Q: What does HISS give for V_Ga near the SiO<sub>2</sub>/GaN(1-100) interface (3.4 Å from interface 2 on the GaN side, site with 4 N neighbors) (remark: one site in one model; a metastable level in HSE06; a broken-symmetry spin state; the same calculation in HSE06 missed its lab check)?
A: The (+1/0) charge transition level above the VBM of GaN is 1.45 eV.

Q: What does DFT (r2SCAN) give for Ga vacancy near the pseudomorphic Al<sub>0.5</sub>Ga<sub>0.5</sub>N/GaN(0001) interface (6.2 Å deep in GaN from interface 1, the Ga-polar (0001) face of GaN in contact with Al<sub>0.5</sub>Ga<sub>0.5</sub>N, 4-fold N coordinated) (remark: one site in one model; one charge is only metastable; the defect moves or rebonds away from this site; the same calculation in HSE06 missed its lab check)?
A: The (+4/+3) charge transition level above the VBM of GaN is -0.40 eV.

Task: estimate the HISS result for near-interface N vacancy in Al<sub>2</sub>SiO<sub>5</sub>/GaN(0001) (3.5 Å deep in GaN from interface 2, the N-polar (000-1) face of GaN in contact with Al<sub>2</sub>SiO<sub>5</sub>, 4-fold Ga coordinated) (remark: one site in one model; not converged with the cell's size; an unsure charge correction; the same calculation in HSE06 missed its lab check).
Answer: (+3/+1) charge transition level above the VBM of GaN 1.64 eV

Q: What does hybrid DFT (HSE06) give for an N vacancy with 2 H atoms added near the interface between Al<sub>2</sub>O<sub>3</sub> and GaN(0001) (N-face GaN(000-1)/Al<sub>2</sub>O<sub>3</sub>, interface no. 2, 0.9 Å on the GaN side) (remark: one site in one model; a metastable level; the passivant doesn't stay bonded at the defect; includes a wider rearrangement of the stack; the defect moves or rebonds away from this site; an unsure charge correction; this method missed its lab check)?
A: The (+5/+4) charge transition level above the VBM of GaN is 2.31 eV.

Task: estimate the hybrid DFT (HSE06) result for interstitial H near the interface of Si3N4 on GaN(1-100) (0.0 Å into the GaN from interface 2, bonded to 1 N at charge +1, bonded to 1 Si at charge -1) (remark: one site in one model; a metastable level; the defect moves or rebonds away from this site; the H stays a proton, with its electrons on the stack's own atoms; its depth differs with its charge; this method missed its lab check).
Answer: (0/-1) charge transition level above the VBM of GaN 2.85 eV, E<sub>CBM</sub>(GaN) − ε(0/-1) 0.36 eV, Fermi level above the amorphous Si<sub>3</sub>N<sub>4</sub> VBM at which charge states 0 and -1 have equal formation energy 1.83 eV and conduction band minimum of amorphous Si<sub>3</sub>N<sub>4</sub> minus the (0/-1) charge transition level 2.61 eV

Q: What does hybrid DFT (HSE06) give for V_Ga near the HfO<sub>2</sub>/GaN(0001) interface (depth 0.9 Å in GaN, interface 1 = Ga-polar (0001) GaN meeting HfO<sub>2</sub>, 3 N + 1 O nearest neighbours) (remark: one site in one model; the defect moves or rebonds away from this site; includes a wider rearrangement of the stack; not converged with the cell's size; this method missed its lab check)?
A: The (+4/+3) charge transition level above the VBM of GaN is 0.79 eV, the E<sub>CBM</sub>(GaN) − ε(+4/+3) is 2.42 eV, the Fermi level above the amorphous HfO<sub>2</sub> VBM at which charge states +4 and +3 have equal formation energy is 1.85 eV, the conduction band minimum of amorphous HfO<sub>2</sub> minus the (+4/+3) charge transition level is 3.71 eV, the (+3/+2) charge transition level above the VBM of GaN is 1.86 eV and the E<sub>CBM</sub>(GaN) − ε(+3/+2) is 1.35 eV.

Task: estimate the hybrid DFT (HSE06) result for Ga vacancy near the pseudomorphic Al<sub>0.25</sub>Ga<sub>0.75</sub>N/GaN(0001) interface (d = 4.2 Å from interface 1 into Al<sub>0.25</sub>Ga<sub>0.75</sub>N, the Ga face (0001) of GaN against Al<sub>0.25</sub>Ga<sub>0.75</sub>N, 4-fold N coordination) (remark: one site in one model; a metastable level; the defect moves or rebonds away from this site; a broken-symmetry spin state; this method missed its lab check).
Answer: (+2/+1) charge transition level above the VBM of GaN 0.67 eV, E<sub>CBM</sub>(GaN) − ε(+2/+1) 2.54 eV, (+2/+1) charge transition level above the VBM of Al<sub>0.25</sub>Ga<sub>0.75</sub>N 0.85 eV and E<sub>CBM</sub>(Al<sub>0.25</sub>Ga<sub>0.75</sub>N) − ε(+2/+1) 2.87 eV